Simulation summary

| formula | space group | case | method | remark | result |
|---|---|---|---|---|---|
| HfO2, tetragonal, S.G. P42/nmc, cation sites 6.25% La and 3.12% Mo | - | fully relaxed, single Hf29La2MoO64 SQS | r2SCAN+rVV10 | the tetragonal cell is distorted, and is tetragonal only on average | average Born effective charge of La 4.28 e; average Born effective charge of Hf 5.27 e; average Born effective charge of Mo 6.30 e; average Born effective charge of O -2.62 e |
| amorphous SiO2 bearing 4.1 OH per nm², with adsorbed CO | - | molecular adsorption, coverage 0.69 nm⁻² | r2SCAN+rVV10 | this method missed its lab check; one small patch, and a learned potential made the glass; the surface is metastable, as it has a lower form | electronic adsorption energy ΔE_ads, exothermic negative -0.33 eV |
| gaseous BiOCl | - | name: chlorooxobismuth | ωB97M-V without VV10//ωB97X-D3(BJ) | - | permanent dipole moment (PDM) 4.85 D |
| melt-quenched amorphous InGaZnO4 (quench rate 270 K/ps) | - | 11 non-hydroxyl O atoms (those within 4 Å of the defect) at interstitial H (charge +1; as a hydroxyl; nearest metals Zn at 2.2 Å, Ga at 2.4 Å, Zn at 2.6 Å, Zn at 2.7 Å and In at 2.7 Å) | DFT (r2SCAN) | not checked against measurements; a learned potential made the glass; without the cell's charged background, about 0.2 eV higher per unit of positive charge | mean initial-state chemical shift in O 1s binding energy with respect to the same sites in the defect-free host 0.09 eV |
| wurtzite GaN | P63mc | Sc on Ga's site next to a vacancy of N, net spin 1 μB at charge +2 and 0 μB at charge +1 | r2SCAN + one-dimensional multiphonon theory with HSE06 coupling | one charge would lose its carrier to a band; such values missed their lab check badly, and real capture can be far faster | hole capture cross-section σp at room temperature via direct multiphonon emission, defect charge q = +1 before capture 1.9e-21 cm² |
| trimethyl(pyrrolidino)silane adsorbed on β-Si3N4(0001) with 6.0 F and 6.0 NH per nm² | - | molecular adsorption, coverage 0.67 nm⁻² | rev-vdW-DF2//r2SCAN+rVV10 | not checked against measurements | electronic adsorption energy ΔE_ads, exothermic negative -0.48 eV |
| tetragonal (P42/nmc) HfO2 with Gd on 12.5% of the cation sites, Ge on 6.25% of the cation sites and compensating vacancies on 3.12% of the O sites | - | stress-free, one quasi-random Hf26Gd4Ge2O62 cell | DFT (LDA) | the same calculation in r2SCAN+rVV10 missed its lab check; the tetragonal cell is distorted, and is tetragonal only on average | ΔE relative to the polar Pca2_1 phase -51.9 meV per formula unit |
| BeIr5Mg2B2 | P4/mbm, tetragonal | relaxed using the r2SCAN functional | HSE06 + Boltzmann transport with a constant mean free path | the same calculation in r2SCAN missed its lab check; may not be converged; so anisotropic that a polycrystal's value can lie far from the mean | ordinary RH at 295 K (H ∥ a, low-field limit, negative if electron-like) 2.57 ×10⁻¹⁰ m³/C; normal Hall coefficient at 295 K in a weak magnetic field parallel to c (negative for n-type conduction) -0.284 ×10⁻¹⁰ m³/C; ordinary ⟨RH⟩ (295 K, B → 0, orientation average) 1.62 ×10⁻¹⁰ m³/C |
| titanium-doped HfO2 in the polar Pca2_1 phase, Ti on 6.25% of cation sites | - | (111)-oriented film at +1% biaxial strain, single Hf30Ti2O64 special quasirandom structure | r2SCAN+rVV10 | - | cell volume normalized per cation site 33.21 Å³; mean polar off-site displacement of the anion sublattice from fluorite 0.270 angstrom; mean biaxial stress (tension positive) 3.2 GPa |
| amorphous Ga-Zn mixed oxide with a molar Ga-to-Zn ratio of 1:5 | - | O atom (bonded to 1 Ga and 2 Zn; 3.56 Å from the defect) at interstitial H (charge +1; as a hydroxyl; nearest metals Zn at 2.4 Å, Zn at 2.6 Å, Zn at 2.6 Å, Zn at 3.0 Å and Ga at 3.0 Å) | LAK on r2SCAN geometries | such values missed their lab check; a learned potential made the glass | NQCC C_Q for ¹⁷O 4.76 MHz |
| Si32P4O74 model of phosphosilicate glass with one phosphorus atom per eight silicon atoms | - | reaction Si-O + H2O → Si-OH + H-O of one molecule with one Si-O bond, attack at the Si of one SiO4 unit, 1.62 Å bond taken as typical, leaving O shared by 2 Si with a bridging angle of 137° | r2SCAN+rVV10 | this method missed its lab check on reaction energies; the glass is a bond-switching model; includes a lasting rearrangement of the glass | ΔrG at 25 °C and gas partial pressures of 1 bar each 0.67 eV; ΔrG at 400 °C and gas partial pressures of 1 bar each 1.32 eV; ΔrG at 900 °C and gas partial pressures of 1 bar each 2.16 eV |
| hydroxylated wurtzite ZnO(0001), with 5.6 bridging OH per nm² | - | reaction OH* + MeSO3H → O3SMe* + H2O (surface group's replacement), 1.08 nm² cell | r2SCAN+rVV10 | the polar slab has an unscreened field; the product isn't quite the equation's | difference in zero-point energy between the separated products and the separated reactants (products minus reactants) -0.03 eV |
| Nb(CH3O)_ads → Nb_ads + CH3O_ads step on the Si-terminated NbSi2(10-12) surface | - | - | harmonic transition-state theory on r2SCAN+rVV10//rev-vdW-DF2 | the same calculation in rev-vdW-DF2 missed its lab check on barriers; the surface itself rearranges; a much lower path may exist; an earlier saddle may be higher | log10 of the forward rate coefficient in s⁻¹ at 200 °C -0.4; log10 of the forward rate coefficient in s⁻¹ at 300 °C 1.7; log10 of the forward rate coefficient in s⁻¹ at 400 °C 3.1; log10 of the reverse reaction rate per site in s⁻¹ at unit coverages and 300 °C 5.5 |
| otherwise H-passivated Si(001)-2×1 surface | - | reaction SiCl2(g) → SiCl2* (addition to dangling bonds; the Si atom bridges the two sites) at the two atoms of one dimer (bare Si and bare Si), surface supercell of 2.36 nm² | HSE06-D3(BJ)//r2SCAN+rVV10 | not checked against measurements; one of the step's bonds has already formed | adsorption energy before reaction, E(adsorbed) − E(separated) -2.25 eV |
| gas-phase reaction BH3(thf) → BH3 + THF | - | thf: tetrahydrofuran | a collision-limit estimate on PBE0-D3(BJ) | not checked against measurements | upper bound on log10(k∞/s⁻¹) at 200 °C 7.6; upper bound on log10(k∞/s⁻¹) at 300 °C 9.3; upper bound on log10(k∞/s⁻¹) at 400 °C 10.6 |
| hydrogenated amorphous silicon carbide (SiC:H) with 42% H (modelled as Si40C44H60) | - | reaction Si-CH3 + HF → Si-F + CH4 of one molecule with one Si-CH3 bond, at one 1.88 Å bond picked for a low transition state, with the attacked Si bonded to 2 C and 2 Si, and the leaving C to 3 H and 1 Si at angles of 108°, 109° and 114° to the bond | rev-vdW-DF2 on r2SCAN+rVV10 geometries | the same calculation in r2SCAN+rVV10 missed its lab check on reaction energies; the glass is a bond-switching model | reaction energy ΔE (from the isolated molecule and bare glass, byproduct released as gas, negative if favorable) -1.63 eV |